the PbTiO3/LaGaO3 heterojunction, pseudomorphic on LaGaO3(001) was studied in a dielectric-dependent hybrid with spin–orbit coupling, where its valence band offset of the first layer with respect to the second layer equals 1.209 eV, its calculated band gap of the first layer equals 2.383 eV and its calculated band gap of the second layer equals 5.822 eV.

Within r²SCAN, Cu as an interstitial at the interface of In0.5Ga0.5P on GaAs(001) (1.56×10¹⁴ per cm²) is found to have an E_seg (relative to bulk GaAs) of -0.22 eV, an E_seg (relative to bulk In0.5Ga0.5P) of 0.02 eV and an impurity energy difference (In0.5Ga0.5P bulk minus GaAs bulk) of -0.24 eV.

Within r2SCAN+rVV10, the tetragonal Nb4O5(101)/cubic ThO2(111) interface is found to have a shortest interatomic distance across the interface of 2.07 Å and an interface dipole (ID) of 0.62 eV.

Within r2SCAN+rVV10 with HSE06 band edges, monoclinic TaAs2(20-1)/cubic PrN(100) (remark: this method failed a lab check: a barrier's change between two metals on one substrate; 4f levels left out) is found to have an n-type Schottky barrier of 0.11 eV and a p-type Schottky barrier of 0.31 eV.

orthorhombic Nb5B6(010)/orthorhombic BaZnOS(010) was studied in r2SCAN+rVV10 with HSE06 band edges (remark: this method failed a lab check: a barrier's change between two metals on one substrate), where its n-type Schottky barrier equals 0.60 eV and its p-type Schottky barrier equals 2.77 eV.

crystalline TiWN2/ZrO2 was studied in r²SCAN (remark: a learned potential made the glass; this method failed its lab check), where its Φ_m,eff equals 3.822 eV.

Sb substituting for Si at the β-Si3N4/Si(111) interface (2D concentration of 1.95×10¹⁴ atoms per cm²) was studied in r²SCAN (remark: a nearly equal site gives another shift; an idealized interface; this method failed its lab check), where its solute segregation energy ΔE_seg referenced to a bulk-like site in Si equals -0.45 eV, its segregation energy from bulk β-Si3N4 equals -6.02 eV, its partition energy between β-Si3N4 and Si (E in β-Si3N4 minus E in Si) equals 5.57 eV and its electron potential energy step due to the dopant, Si3N4 side minus Si side equals -0.02 eV.

the hexagonal Ti2AlC(0001)/tetragonal BaHCl(001) interface was studied in r2SCAN+rVV10 (remark: this method failed a lab check: work of separation), where its work of separation (WoS) equals 1.02 J m⁻².

a monoclinic V2O5(001)/orthorhombic KAuO2(011) junction was studied in r2SCAN+rVV10 with HSE06 band edges, where its valence band offset of the film with respect to the substrate equals -1.68 eV and its conduction band offset of the film with respect to the substrate equals -1.75 eV.

monolayer GaTe on ZrSiTe was studied in r2SCAN+rVV10, where its rigid work of separation equals 0.242 J m⁻², its height of the monolayer above the substrate surface equals 3.73 Å, its contact work function equals 4.884 eV and its vacuum level shift on adding the 2D layer equals -0.064 eV.

Within r2SCAN+rVV10, the cubic Cu3Au(111)/orthorhombic PbO(100) interface is found to have a shortest interatomic distance across the interface of 2.77 Å and an interface dipole (ID) of 1.31 eV.

Within r2SCAN+rVV10, the monoclinic Y2SiO5(20-1)/hexagonal WSe2(0001) interface is found to have a work of separation (WoS) of 0.38 J m⁻², a shortest interatomic distance across the interface of 2.78 Å and an interface dipole (ID) of 0.09 eV.